adsorbate-free Ge(100) with buckled Ge-Ge dimers in a p(2×2) arrangement, C atom (bonded to 3 C and Ru) of intact adsorbed Ru(EtCp)2, coverage 0.78 per nm² by r2SCAN+rVV10 (remark: partly dissociated, with a bond stretched by over 18%) => shortest bond length C-C 1.43 Å, longest bond length C-C 1.49 Å, bond length C-Ru 2.26 Å, height above the adsorbate-free surface's top heavy atom 2.9 Å
bare W(110), C atom (bonded to 3 C and Ru, and to W of the surface) of intact adsorbed (2,4-dimethylpentadienyl)(ethylcyclopentadienyl)ruthenium, coverage 0.88 per nm² by r2SCAN+rVV10 (remark: partly dissociated, with a bond stretched by over 18%) => shortest bond length C-C 1.44 Å, longest bond length C-C 1.52 Å, bond length C-Ru 2.34 Å, bond length C-W (to the surface) 2.56 Å, height above the adsorbate-free surface's top heavy atom 2.6 Å